Computed values

[rVV10] Zr3S2Se4 (space group P3m1, trigonal): elastic tensor component C13 = 11.69 GPa, elastic tensor component C33 = 43.50 GPa, elastic tensor component C44 = 10.55 GPa, Poisson's ratio (Voigt–Reuss–Hill average) = 0.242
[DFT-PBEsol] Co5Al4Ge (space group P4/mmm): elastic tensor component C13 = 150.3 GPa, elastic tensor component C33 = 266.0 GPa, elastic tensor component C44 = 121.9 GPa, maximum site-projected spin moment = 0.551 μB, Poisson's ratio (Voigt–Reuss–Hill average) = 0.283, polycrystalline P-wave velocity = 6.806 km s⁻¹
[DFT (LDA)] Sr2CaO3 (space group P-3m1, trigonal): elastic tensor component C13 = 69.45 GPa, elastic tensor component C33 = 195.9 GPa, elastic tensor component C44 = 75.97 GPa, Poisson's ratio (Voigt–Reuss–Hill average) = 0.243, polycrystalline P-wave velocity = 6.488 km s⁻¹, transverse sound velocity vt of the polycrystalline aggregate = 3.780 km s⁻¹
[DFT-PBEsol] Li3Lu2ScSe6 (space group P-31m): elastic tensor component C13 = 13.82 GPa, elastic tensor component C33 = 84.83 GPa, elastic tensor component C44 = 23.78 GPa, Poisson's ratio (Voigt–Reuss–Hill average) = 0.219, polycrystalline P-wave velocity = 3.870 km s⁻¹, transverse sound velocity vt of the polycrystalline aggregate = 2.322 km s⁻¹
[DFT (r2SCAN)] MoRh2Cu (space group I4/mmm, tetragonal): elastic tensor component C13 = 218.3 GPa, elastic tensor component C33 = 380.7 GPa, elastic tensor component C44 = 130.8 GPa, Poisson's ratio (Voigt–Reuss–Hill average) = 0.322, polycrystalline P-wave velocity = 6.019 km s⁻¹, transverse sound velocity vt of the polycrystalline aggregate = 3.083 km s⁻¹
[DFT-PBEsol] Sr3SeO6 (space group R-3, rhombohedral): elastic tensor component C13 = 73.59 GPa, elastic tensor component C33 = 184.8 GPa, elastic tensor component C44 = 36.53 GPa, Poisson's ratio (Voigt–Reuss–Hill average) = 0.358, polycrystalline P-wave velocity = 5.477 km s⁻¹, transverse sound velocity vt of the polycrystalline aggregate = 2.578 km s⁻¹
[DFT (r2SCAN)] ordered Sr2Ge0.5Sn0.5 (space group R-3m, rhombohedral): elastic tensor component C13 = 18.61 GPa, elastic tensor component C33 = 48.05 GPa, elastic tensor component C44 = 22.17 GPa, Poisson's ratio (Voigt–Reuss–Hill average) = 0.237, polycrystalline P-wave velocity = 3.740 km s⁻¹, transverse sound velocity vt of the polycrystalline aggregate = 2.195 km s⁻¹
[DFT-PBEsol] Ba4N2HCl (space group R-3m, rhombohedral): elastic tensor component C13 = 24.91 GPa, elastic tensor component C33 = 66.02 GPa, elastic tensor component C44 = 21.07 GPa, Poisson's ratio (Voigt–Reuss–Hill average) = 0.285, polycrystalline P-wave velocity = 3.620 km s⁻¹, transverse sound velocity vt of the polycrystalline aggregate = 1.985 km s⁻¹
[DFT-PBEsol] LuOH (space group R-3m, rhombohedral): elastic tensor component C13 = 72.41 GPa, elastic tensor component C33 = 191.4 GPa, elastic tensor component C44 = 66.73 GPa, Poisson's ratio (Voigt–Reuss–Hill average) = 0.285, polycrystalline P-wave velocity = 4.764 km s⁻¹, transverse sound velocity vt of the polycrystalline aggregate = 2.611 km s⁻¹
[DFT (r2SCAN)] TiW (space group P4/nmm, tetragonal): elastic tensor component C13 = 131.8 GPa, elastic tensor component C33 = 236.8 GPa, elastic tensor component C44 = 61.39 GPa, Poisson's ratio (Voigt–Reuss–Hill average) = 0.333, polycrystalline P-wave velocity = 4.840 km s⁻¹, transverse sound velocity vt of the polycrystalline aggregate = 2.421 km s⁻¹
[DFT-PBEsol] MgLaCuP2 (space group P3m1, trigonal): elastic tensor component C13 = 54.75 GPa, elastic tensor component C33 = 130.8 GPa, elastic tensor component C44 = 41.36 GPa, Poisson's ratio (Voigt–Reuss–Hill average) = 0.270, polycrystalline P-wave velocity = 5.463 km s⁻¹, transverse sound velocity vt of the polycrystalline aggregate = 3.066 km s⁻¹
[hybrid DFT (HSE06)] Hf2NbBi (space group P4/mmm, tetragonal): elastic tensor component C13 = 75.66 GPa, elastic tensor component C33 = 223.5 GPa, elastic tensor component C44 = 64.69 GPa, Poisson's ratio (Voigt–Reuss–Hill average) = 0.275, polycrystalline P-wave velocity = 4.101 km s⁻¹, transverse sound velocity vt of the polycrystalline aggregate = 2.286 km s⁻¹
[hybrid DFT (HSE06)] BaLa2Ag (space group P4mm, tetragonal): elastic tensor component C13 = 15.67 GPa, elastic tensor component C33 = 33.91 GPa, elastic tensor component C44 = 13.74 GPa, Poisson's ratio (Voigt–Reuss–Hill average) = 0.272, polycrystalline P-wave velocity = 2.594 km s⁻¹, transverse sound velocity vt of the polycrystalline aggregate = 1.452 km s⁻¹
[DFT-PBEsol] CaCdO2 (space group R-3m): elastic tensor component C13 = 85.68 GPa, elastic tensor component C33 = 195.5 GPa, elastic tensor component C44 = 49.17 GPa, Poisson's ratio (Voigt–Reuss–Hill average) = 0.310, polycrystalline P-wave velocity = 5.915 km s⁻¹, transverse sound velocity vt of the polycrystalline aggregate = 3.103 km s⁻¹
[HISS] LaSbO4 (space group I41/a, tetragonal): elastic tensor component C13 = 80.62 GPa, elastic tensor component C33 = 183.3 GPa, elastic tensor component C44 = 46.15 GPa, Poisson's ratio (Voigt–Reuss–Hill average) = 0.328, polycrystalline P-wave velocity = 5.569 km s⁻¹, transverse sound velocity vt of the polycrystalline aggregate = 2.817 km s⁻¹
[DFT-PBEsol] Hf4VRu (space group P4/mmm) (remark: not the ground state): elastic tensor component C13 = 95.35 GPa, elastic tensor component C33 = 170.1 GPa, elastic tensor component C44 = 41.21 GPa, maximum site-projected spin moment = 1.548 μB, free-carrier plasma energy averaged over all directions = 4.102 eV, intraband plasma frequency ωp (E ∥ ab) = 4.631 eV
[hybrid DFT (HSE06)] Pt2NiAl (space group P4/mmm, tetragonal): elastic tensor component C13 = 186.7 GPa, elastic tensor component C33 = 296.8 GPa, elastic tensor component C44 = 93.85 GPa, Poisson's ratio (Voigt–Reuss–Hill average) = 0.337, polycrystalline P-wave velocity = 4.835 km s⁻¹, transverse sound velocity vt of the polycrystalline aggregate = 2.397 km s⁻¹
[hybrid DFT (HSE06)] MoRuHg (space group I4mm, tetragonal): elastic tensor component C13 = 121.7 GPa, elastic tensor component C33 = 208.2 GPa, elastic tensor component C44 = 74.54 GPa, Poisson's ratio (Voigt–Reuss–Hill average) = 0.286, polycrystalline P-wave velocity = 4.492 km s⁻¹, transverse sound velocity vt of the polycrystalline aggregate = 2.458 km s⁻¹
[hybrid DFT (HSE06)] RbBrCl2 (space group R-3m, rhombohedral): elastic tensor component C13 = 5.19 GPa, elastic tensor component C33 = 27.10 GPa, elastic tensor component C44 = 4.73 GPa, Poisson's ratio (Voigt–Reuss–Hill average) = 0.341, polycrystalline P-wave velocity = 2.251 km s⁻¹, transverse sound velocity vt of the polycrystalline aggregate = 1.106 km s⁻¹
[DFT (LDA)] CaScSe2 (space group P4/mmm): elastic tensor component C13 = 19.05 GPa, elastic tensor component C33 = 185.3 GPa, elastic tensor component C44 = 33.69 GPa, Poisson's ratio (Voigt–Reuss–Hill average) = 0.239, polycrystalline P-wave velocity = 5.403 km s⁻¹, transverse sound velocity vt of the polycrystalline aggregate = 3.164 km s⁻¹
[DFT-PBEsol] KMg4Sb3 (space group P4/mmm, tetragonal): elastic tensor component C13 = 9.66 GPa, elastic tensor component C33 = 36.19 GPa, elastic tensor component C44 = 1.69 GPa, Poisson's ratio (Voigt–Reuss–Hill average) = 0.344
[DFT-PBEsol] ScZnIn2 (space group P4/mmm, tetragonal): elastic tensor component C13 = 47.76 GPa, elastic tensor component C33 = 133.1 GPa, elastic tensor component C44 = 50.23 GPa, Poisson's ratio (Voigt–Reuss–Hill average) = 0.243, polycrystalline P-wave velocity = 4.414 km s⁻¹, transverse sound velocity vt of the polycrystalline aggregate = 2.573 km s⁻¹
[DFT-PBEsol] AgRhS2 (space group R-3m, rhombohedral): elastic tensor component C13 = 82.93 GPa, elastic tensor component C33 = 265.2 GPa, elastic tensor component C44 = 10.41 GPa, Poisson's ratio (Voigt–Reuss–Hill average) = 0.386
[DFT-PBEsol] MgMoIr2 (space group P4/mmm): elastic tensor component C13 = 153.7 GPa, elastic tensor component C33 = 251.4 GPa, elastic tensor component C44 = 148.4 GPa, free-carrier plasma energy averaged over all directions = 6.731 eV, intraband plasma frequency ωp (E ∥ ab) = 6.653 eV, c-axis Drude plasma frequency = 6.885 eV
[DFT-PBEsol] ordered Mg0.2Hg0.2Zn0.6Se (space group R3m, rhombohedral): elastic tensor component C13 = 37.97 GPa, elastic tensor component C33 = 102.8 GPa, elastic tensor component C44 = 17.94 GPa, Poisson's ratio (Voigt–Reuss–Hill average) = 0.336, polycrystalline P-wave velocity = 3.911 km s⁻¹, transverse sound velocity vt of the polycrystalline aggregate = 1.945 km s⁻¹
[DFT-PBEsol] LaPd2Au (space group P4/mmm, tetragonal): elastic tensor component C13 = 92.15 GPa, elastic tensor component C33 = 184.9 GPa, elastic tensor component C44 = 22.64 GPa, Poisson's ratio (Voigt–Reuss–Hill average) = 0.376, polycrystalline P-wave velocity = 3.753 km s⁻¹, transverse sound velocity vt of the polycrystalline aggregate = 1.671 km s⁻¹
[DFT-PBEsol] ScInGaN3 (space group P3m1): elastic tensor component C13 = 101.1 GPa, elastic tensor component C33 = 397.3 GPa, elastic tensor component C44 = 94.32 GPa, Poisson's ratio (Voigt–Reuss–Hill average) = 0.280, polycrystalline P-wave velocity = 7.109 km s⁻¹, transverse sound velocity vt of the polycrystalline aggregate = 3.929 km s⁻¹
[HISS] RbIn2BiI6 (space group R3, rhombohedral): elastic tensor component C13 = 8.92 GPa, elastic tensor component C33 = 11.80 GPa, elastic tensor component C44 = 3.98 GPa, Poisson's ratio (Voigt–Reuss–Hill average) = 0.421, polycrystalline P-wave velocity = 1.722 km s⁻¹, transverse sound velocity vt of the polycrystalline aggregate = 0.636 km s⁻¹
[HISS] MnFe2Co3 (space group P4/mmm, tetragonal): elastic tensor component C13 = 75.00 GPa, elastic tensor component C33 = 246.6 GPa, elastic tensor component C44 = 155.1 GPa, maximum site-projected spin moment = 3.868 μB, Poisson's ratio (Voigt–Reuss–Hill average) = 0.153, polycrystalline P-wave velocity = 6.228 km s⁻¹
[vdW-DF2] TiZn2Ga (space group P4/mmm, tetragonal): elastic tensor component C13 = 46.75 GPa, elastic tensor component C33 = 125.8 GPa, elastic tensor component C44 = 52.43 GPa, Poisson's ratio (Voigt–Reuss–Hill average) = 0.246, polycrystalline P-wave velocity = 4.749 km s⁻¹, transverse sound velocity vt of the polycrystalline aggregate = 2.756 km s⁻¹
[DFT (LDA)] RbScTe2 (space group P-3m1): elastic tensor component C13 = 20.41 GPa, elastic tensor component C33 = 70.62 GPa, elastic tensor component C44 = 20.43 GPa, Poisson's ratio (Voigt–Reuss–Hill average) = 0.260, polycrystalline P-wave velocity = 3.514 km s⁻¹, transverse sound velocity vt of the polycrystalline aggregate = 2.002 km s⁻¹
[HSE12] TaRh (space group P4/mmm, tetragonal): elastic tensor component C13 = 191.6 GPa, elastic tensor component C33 = 459.3 GPa, elastic tensor component C44 = 115.1 GPa, Poisson's ratio (Voigt–Reuss–Hill average) = 0.348, polycrystalline P-wave velocity = 5.049 km s⁻¹, transverse sound velocity vt of the polycrystalline aggregate = 2.439 km s⁻¹